With PBEsol ΔSCF on HSE06 geometries, we obtain for a Si atom (bonded to 3 O at 1.61 to 1.62 Å and 1 Si at 2.43 Å; 1.3 Å from the defect's centre; 4.4 Å into the amorphous SiO2 from the interface) at an O vacancy (charge 0; 3.9 Å into the amorphous SiO2 from the interface) in a stack of (001)Si/SiO₂ structure (model no. 2) (remark: atoms' shifts narrowly missed their lab check; one small model of the interface; the frozen core made Si's shifts 12% too large in test molecules) a defect-induced shift in the Si 2p binding energy of the same atom of -0.53 eV, a Si 2p ΔBE, initial-state part (with defect minus without, same atom) of -0.02 eV and a final-state contribution to the Si 2p core-level shift relative to the same atom without the defect of -0.51 eV.